Calculations on cyclo[CH2CH2CH2CH2CH2CH2CH2CH] adsorbed on Pt(111) with rev-vdW-DF2 yield a nearest surface Pt distance from adsorbate C of 2.12 Å and a r_max(C–C), adsorbate-internal bonds of 1.55 Å.